DFT results

NH2/NH-terminated amorphous Si3N4 (4.3 NH2/nm², 4.3 NH/nm²), MoO2Cl2 adsorbed on a full inhibitor layer of benzotriazole (bound by benzotriazole + NH2* → C6H4N3* + NH3; 3.4 per nm²), less one molecule per cell,, cell footprint 1.16 nm², gas pressure set to 10 Pa | transition-state theory on optB88-vdW//r²SCAN+rVV10 (remark: not checked against measurements; one patch of a glass that a learned potential made; the slab has a lower form; with estimated vibrations) | log₁₀ of the equilibrium fractional surface coverage of the undissociated molecule at 400 °C, reactions excluded: -4.7
bare Mo(110), Mo(CO)6 adsorbed on a full inhibitor layer of trimethoxy(phenyl)silane (bound by SiPh(OMe)3 → SiC9H13O3* + ½ H2; 1.3 per nm²), 1.54 nm² cell, gas at 10 Pa | transition-state theory on optB88-vdW//r²SCAN+rVV10 (remark: not checked against measurements; with estimated vibrations) | log₁₀ of the equilibrium fractional surface coverage of the undissociated molecule at 250 °C, reactions excluded: -7.0
amorphous SiO2 with 4.1 OH per nm², (cyclopentadienyl)tris(dimethylamido)hafnium adsorbed on a full inhibitor layer of butyl(dimethylamino)dimethylsilane (bound by SiMe2(nBu)(NMe2) + H* → SiC6H15* + C2H7N; 2.1 per nm²), less one molecule per cell,, 1.45 nm² cell, gas at 10 Pa | transition-state theory on optB88-vdW//r²SCAN+rVV10 (remark: not checked against measurements; one patch of a glass that a learned potential made; the slab has a lower form; with estimated vibrations) | log₁₀ of the equilibrium fractional surface coverage of the undissociated molecule at 250 °C, reactions excluded: -3.2
clean (0001) facet of Ru, bis(ethylcyclopentadienyl)ruthenium adsorbed on a full inhibitor layer of trichloro(propyl)silane (bound by Si(nPr)Cl3 → SiC3H7Cl* + 2 Cl*; 1.3 per nm²), cell footprint 1.57 nm², gas pressure set to 10 Pa | transition-state theory on optB88-vdW//r²SCAN+rVV10 (remark: not checked against measurements; with estimated vibrations) | log₁₀ of the equilibrium fractional surface coverage of the undissociated molecule at 250 °C, reactions excluded: 0.0
non-crystalline Ta2O5 with 4.7 surface OH groups per square nanometer, bis(ethylbenzene)molybdenum adsorbed, cell footprint 1.27 nm², gas pressure set to 10 Pa | transition-state theory on optB88-vdW//r²SCAN+rVV10 (remark: not checked against measurements; crowded by its periodic images; one patch of a glass that a learned potential made; the slab has a lower form) | log₁₀ of the equilibrium fractional surface coverage of the undissociated molecule at 250 °C, reactions excluded: -0.5
non-crystalline InGaZnO4 with 6.9 surface OH groups per square nanometer, HfCl4 adsorbed on a full inhibitor layer of (dimethylamino)trimethylsilane (bound by SiMe3(NMe2) + H* → SiC3H9* + C2H7N; 3.4 per nm²), cell footprint 1.16 nm², gas pressure set to 10 Pa | transition-state theory on ωB97M-V//r²SCAN+rVV10 (remark: not checked against measurements; one patch of a glass that a learned potential made; the slab has a lower form; with estimated vibrations) | log₁₀ of the equilibrium fractional surface coverage of the undissociated molecule at 250 °C, reactions excluded: -9.3
non-crystalline Al2O3 with 7.2 surface OH groups per square nanometer, tricarbonyl(cycloheptatriene)molybdenum adsorbed on a full inhibitor layer of butylphosphonic acid (bound by BuPO3H2 + OH* → PC4H10O3* + H2O; 5.4 per nm²), less one molecule per cell,, cell footprint 1.11 nm², gas pressure set to 10 Pa | transition-state theory on HSE06-D3(BJ)//r²SCAN+rVV10 (remark: not checked against measurements; one patch of a glass that a learned potential made; the reference layer relaxed to a lower form; the slab has a lower form; with estimated vibrations) | log₁₀ of the equilibrium fractional surface coverage of the undissociated molecule at 250 °C, reactions excluded: -7.7
hydroxylated m-ZrO2(-111) with 4.5 bridging OH/nm², tetrakis(dimethylamido)hafnium adsorbed on a full inhibitor layer of trimethoxy(propyl)silane (bound by Si(nPr)(OMe)3 + H* → SiC5H13O2* + CH4O; 2.3 per nm²), cell footprint 1.33 nm², gas pressure set to 10 Pa | transition-state theory on rev-vdW-DF2//r²SCAN+rVV10 (remark: not checked against measurements; with estimated vibrations) | log₁₀ of the equilibrium fractional surface coverage of the undissociated molecule at 250 °C, reactions excluded: -11.0